Calculated properties

When WZnN₂ (P6₃/mmc, No. 194) is calculated with r2SCAN meta-GGA, the density is 10.06 g/cm³, the energy above competing phases is 73 meV/atom, the cohesive energy is 5.13 eV/atom and the states at Fermi level is 0.12 per eV per atom.
We ran r2SCAN meta-GGA on half-Heusler BiIrHf and found that its density is 14.57 g/cm³, its energy above competing phases is -3 meV/atom, its cohesive energy is 5.96 eV/atom and its states at Fermi level is 0.00 per eV per atom.
When BeZnSe₂ (Pca2₁, No. 29) is calculated with r2SCAN meta-GGA, the density is 4.87 g/cm³, the energy above competing phases is 19 meV/atom and the cohesive energy is 3.46 eV/atom.
When Ti₃O₄ (Cmmm, No. 65) is calculated with r2SCAN meta-GGA, the density is 4.84 g/cm³, the energy above competing phases is 80 meV/atom, the cohesive energy is 6.61 eV/atom and the states at Fermi level is 0.40 per eV per atom.
When Zn₃Bi₂B₇N₇ (P3, No. 143) is calculated with r2SCAN meta-GGA, the density is 3.12 g/cm³.
When Os₂Ti₅O₂ (P4/mmm, No. 123) is calculated with r2SCAN meta-GGA, the density is 9.51 g/cm³, the energy above competing phases is 30 meV/atom, the cohesive energy is 6.65 eV/atom and the states at Fermi level is 0.20 per eV per atom.
We ran r2SCAN meta-GGA on CsRbSc4Hf4N10 (P2/m) and found that its density is 7.74 g/cm³, its energy above competing phases is 15 meV/atom and its cohesive energy is 6.32 eV/atom.
When Cs4Li3AlAs2Te2 (Pccm) is calculated with r²SCAN+rVV10, the density is 4.34 g/cm³, the energy above competing phases is 17 meV/atom and the cohesive energy is 2.92 eV/atom.
When NiCaSr (Pnma, No. 62) is calculated with r2SCAN meta-GGA, the density is 3.60 g/cm³, the cohesive energy is 2.75 eV/atom and the states at Fermi level is 0.403 per eV per atom.
When CoB (Pnma, No. 62) is calculated with r2SCAN meta-GGA, the density is 7.66 g/cm³, the energy above competing phases is -126 meV/atom, the cohesive energy is 5.72 eV/atom and the states at Fermi level is 0.12 per eV per atom. When it is measured, the density is 7.25 g/cm³ (orthorhombic).
We ran r2SCAN meta-GGA on PaInRa₂O₆ (P4/mmm, No. 123) and found that its density is 8.89 g/cm³, its energy above competing phases is 27 meV/atom and its cohesive energy is 5.94 eV/atom.
When Ti₄Th₃La₅N₁₄ (P4mm, No. 99) is calculated with r2SCAN meta-GGA, the density is 7.59 g/cm³, the energy above competing phases is 35 meV/atom, the cohesive energy is 6.52 eV/atom and the states at Fermi level is 0.08 per eV per atom.